Calculated properties

| Crystal | System | Functional | Remark | Result |
|---|---|---|---|---|
| bilayer of H-WSTe (S-W-Te from the bottom) on H-WSTe (Te-W-S from the bottom) with its upper layer shifted 1/6 of the cell's long diagonal from AbA AcA stacking | sites lettered from the bottom, anions in capitals, AbA BaB is at 1/3 | r2SCAN+rVV10 | not checked against measurements | energy relative to AbA BaB stacking 45.57 meV per unit cell; vdW gap d_vdW (atomic plane to atomic plane) 3.403 Å |
| a bilayer of H-MoSeTe (Se-Mo-Te from the bottom) in AbA AcA stacking | sites lettered from the bottom, anions in capitals | rev-vdW-DF2 | not checked against measurements; sensitive to the choice of valence shells | energy relative to AbA BaB stacking 87.99 meV per unit cell; vdW gap d_vdW (atomic plane to atomic plane) 3.907 Å |
| a bilayer of H-MoSTe (Te-Mo-S from the bottom) on H-MoSTe (S-Mo-Te from the bottom) in AbA AcA stacking | sites lettered from the bottom, anions in capitals | HSE06-D3(BJ) on r2SCAN+rVV10 geometries | not checked against measurements; sensitive to the layer spacing, which this method didn't relax | energy relative to AbA BaB stacking 163.56 meV per unit cell |